Calculated properties

## WNi<sub>2</sub>(10-10) in #191, 10.5 Å thick layer
WC results
work function: 4.9 eV